[PBEsol] Cu3In2GaSe6 (P-4m2), biaxially strained by +1% in the (001) plane: volume = 23.4 Å³/atom
[PBEsol] RuMnSe4 (Cmmm): density of states within about 0.2 eV of the Fermi level = 0.814 states/eV per atom, spin polarisation near the Fermi level = 19.49 %, largest spin moment on one atom = 2.905 μB